Computed values

compound & space group & system & theory & remark & E$_{m}$ under [110] uniaxial stress at +1% strain (most favourable orientation) [eV] \\
\hline
cubic BAs & F-43m & Ge migration by the interstitial mechanism, path: the lowest for long-range travel, charge 0 & r2SCAN & it may have changed its form; not checked against measurements & 2.027 \\